[r2SCAN] NiAl (space group Pm-3m), slip by 1/2[1-11] on (110), under 2% compressive biaxial strain in the plane (remark: not checked against measurements): unstable stacking energy, atoms relaxed only perpendicular to the fault plane = 942 mJ/m², normalised shear displacement at the peak of the γ-line, out-of-plane relaxation only = 0.6, theoretical shear strength from the maximum slope of the γ-surface slip path, with relaxation only perpendicular to the slip plane = 10.89 GPa, GSFE at full slip (normal relaxation only) = 761 mJ/m²